low-density a-SiO2, one Kr atom
functional: transition-state theory on r²SCAN+rVV10
remark: not checked against measurements; the glass is a bond-switching model; uncertain by an order of magnitude or more; a real film may be far more permeable
5-cell median of log₁₀ permeability at 200 °C in the dilute limit, with permeability in mol·m/(m²·s·Pa): -15.6
5-cell median of log₁₀ permeability at 400 °C in the dilute limit, with permeability in mol·m/(m²·s·Pa): -15.1
5-cell median of log₁₀ permeability at 900 °C in the dilute limit, with permeability in mol·m/(m²·s·Pa): -14.6